Computed values

An O atom (bonded to 1 In, 1 Ga and 1 Zn; 2.89 Å from the defect) at interstitial H (charge -1; as H on metal; nearest metals Ga at 1.6 Å, Ga at 1.8 Å, Ga at 2.6 Å, Zn at 2.7 Å and Zn at 3.4 Å) in a-InGaZnO₄ (low density, 5.24 g/cc) was studied in HSE06 on r²SCAN geometries (remark: such values missed their lab check; a learned potential made the glass; usually not the lowest form at this charge), where its ¹⁷O C_Q equals 5.54 MHz.